Compound  Space group  Theory  Lowest optical-branch frequency at the BZ center (negative for an imaginary mode) [1/cm]
ScTi3Ag4  I4mm  DFT-r2SCAN  71.26